DFT results

Crystal & Space group & System & Functional & Result \\
\hline
CaCu$_4$P$_2$ & P4$_2$/mnm & (110) surface & r2SCAN meta-GGA & surface energy 1.1 J/m² \\
NaAgGa$_2$O$_4$ & I$\bar{4}$ & - & HSE06 hybrid DFT & formation energy -1.6 eV per atom \\
Zr$_4$TlC$_3$ & P6$_3$/mmc & - & the bands' velocities (r2SCAN, with PBEsol's spin-orbit correction) & plasma energy in r2SCAN, with any correction for spin-orbit coupling 3.10 eV \\
BaAg$_2$SnS$_4$ & I222 & - & Boltzmann equation in the hybrid HSE06 & mean width of the phonons, as a share of their frequency, at 300 K by the Boltzmann equation in HSE06 10.22 % \\